TiPtSi (space group P-62m) | DFT (LDA) | Debye characteristic temperature from elastic data 430.3 K
Mg5SSe4 (space group R3m) | DFT-PBEsol | Debye characteristic temperature from elastic data 256.4 K
K2NaLiSSe (space group Pmm2) | DFT-PBEsol | Debye characteristic temperature from elastic data 271.2 K
TaPt3 (space group P4/mmm) | DFT-PBEsol | Debye characteristic temperature from elastic data 296.9 K
Ti2HfNi (space group P4/mmm) | DFT-HSE06 | Debye characteristic temperature from elastic data 350.4 K
Sc3N2S (space group Immm) | DFT-PBEsol | Debye characteristic temperature from elastic data 722.4 K
MgZn3Y2Si4 (space group Fmmm) | PET-MAD-S 1.6 (machine-learned potential) | Debye characteristic temperature from elastic data 365.3 K
CsKSbH (space group P3m1) | DFT-PBEsol | Debye characteristic temperature from elastic data 96.21 K
B2PSb (space group I-42d) | DFT-PBEsol | Debye characteristic temperature from elastic data 652.8 K
Pt3Sn4 (space group C2/m) | MACE-MPA-0 (machine-learned potential) | Debye characteristic temperature from elastic data 186.0 K
Rb4MgP2 (space group R-3m) | DFT-PBEsol | Debye characteristic temperature from elastic data 158.5 K
CaScSe2 (space group R-3m) | DFT-PBEsol | Debye characteristic temperature from elastic data 367.2 K
W3GeO8 (space group Immm) | PET-OMAD-S (machine-learned potential) | Debye characteristic temperature from elastic data 429.2 K
CoBiSe (space group Pmn2_1) | DFT-PBEsol | Debye characteristic temperature from elastic data 305.6 K
YIn2AlN4 (space group Cmmm) | DFT-PBEsol | Debye characteristic temperature from elastic data 555.6 K
Rb2CaSnO4 (space group P2/m) | MACE-MPA-0+D3(BJ) (machine-learned potential) | Debye characteristic temperature from elastic data 394.4 K
Au3TaS3Te (space group R3m) | DFT-PBEsol | Debye characteristic temperature from elastic data 177.9 K
Al3B2As5 (space group Imm2) | PET-OMat-S+D3(BJ) (machine-learned potential) | Debye characteristic temperature from elastic data 454.8 K
MgGa2SnN4 (space group I-42m) | DFT-PBEsol | Debye characteristic temperature from elastic data 532.5 K
Ba3Cd3SbAs2H3 (space group R3) | HSEsol | Debye characteristic temperature from elastic data 255.8 K
La2AlCd (space group P4/mmm) | HISS | Debye characteristic temperature from elastic data 239.3 K
In4GaP3Sb2 (space group Imm2) | DFT-PBEsol | Debye characteristic temperature from elastic data 253.1 K
MgZn5S3Se3 (space group P3m1) | DFT-PBEsol | Debye characteristic temperature from elastic data 294.0 K
Ta4CuPtAl4 (space group Amm2) | DFT-PBEsol | Debye characteristic temperature from elastic data 332.4 K
TiAgGa2 (space group P4/mmm) | DFT-PBEsol | Debye characteristic temperature from elastic data 355.9 K
AlPS2Te2 (space group P1) | DFT-PBEsol | Debye characteristic temperature from elastic data 185.3 K
Au2CuSn (space group P4/mmm) | DFT-PBEsol | Debye characteristic temperature from elastic data 150.4 K
GaAlBN3 (space group Imm2) | MACE-MPA-0 (machine-learned potential) | Debye characteristic temperature from elastic data 811.0 K
Zr2O (space group P-3m1) | DFT-PBEsol | Debye characteristic temperature from elastic data 471.3 K
SbSAt (space group P2_1/m) | DFT-PBEsol | Debye characteristic temperature from elastic data 95.02 K
LaTeF (space group P6_3/mmc) | AM05 | Debye characteristic temperature from elastic data 276.1 K
CaH2 (space group Fm-3m) | PET-OMAD-S (machine-learned potential) | Debye characteristic temperature from elastic data 598.4 K